| Crystal | System | Functional | Remark | Result |
|---|---|---|---|---|
| solid Al(C2H6Te)Cl3 (C2H6Te has SMILES C[Te]C) | molecular crystal, space group Pbcm, 4 formula units per primitive cell | r2SCAN+rVV10//rev-vdW-DF2 | the same calculation in rev-vdW-DF2 missed its lab check on differences between like compounds | static energy of sublimation ΔE_sub, phonons and molecular vibrations excluded 105.0 kJ/mol; latent heat of sublimation at 298 K 99.5 kJ/mol |
| solid In(C14H26N3)(Me)2 (C14H26N3 has SMILES CC(C)(C)NCc1ccc(CNC(C)(C)C)[n-]1) | molecular solid, P-1, 2 f.u. per primitive cell, assumed isostructural with the aluminum analogue | PBE0-D4//rev-vdW-DF2 | the same calculation in rev-vdW-DF2 missed its lab check on differences between like compounds; the real compound may be bridged, and far less volatile | static energy of sublimation ΔE_sub, phonons and molecular vibrations excluded 131.1 kJ/mol; latent heat of sublimation at 298 K, estimated by subtracting 2RT from the static energy 126.1 kJ/mol; D4 London dispersion contribution to the sublimation energy (no vibrations) 125.6 kJ/mol |
| solid Ru(tfac)2(CO)2 | molecular crystal in P-1 with Z = 2 in the primitive cell, ordered approximant of a disordered structure | r2SCAN+rVV10//rev-vdW-DF2 | the same calculation in rev-vdW-DF2 missed its lab check on differences between like compounds | static energy of sublimation ΔE_sub, phonons and molecular vibrations excluded 121.1 kJ/mol; latent heat of sublimation at 298 K 116.0 kJ/mol |
| solid Zr(acac)3(OiPr) | molecular crystal, space group Pna21, 4 formula units per primitive cell | rev-vdW-DF2 | this method missed its lab check on differences between like compounds; this functional's sublimation energies depend on the pseudopotentials | static energy of sublimation ΔE_sub, phonons and molecular vibrations excluded 150.0 kJ/mol; latent heat of sublimation at 298 K, estimated by subtracting 2RT from the static energy 145.1 kJ/mol; negative of the intermolecular contribution to the lattice energy (−U_inter) 165.0 kJ/mol; molecular relaxation energy (gas-phase minimum minus isolated molecule at its crystal geometry) -14.9 kJ/mol |